Formula  Method  Remark  lg(k_f/s⁻¹) at 200 °C, site-normalised, unit coverages  lg(k_f/s⁻¹) at 300 °C, site-normalised, unit coverages  lg(k_f/s⁻¹) at 400 °C, site-normalised, unit coverages
the reaction RuO3(OH)* + H* → RuO3* + H2O* on Ru/Si-terminated CsCl-type RuSi(110)  harmonic transition-state theory on optB88-vdW//rev-vdW-DF2  the same calculation in rev-vdW-DF2 missed its lab check on barriers; the saddle is only one stage's, and another may be higher; DFT didn't follow the whole path; a reactant or product has no intact minimum  -10.5  -6.3  -3.4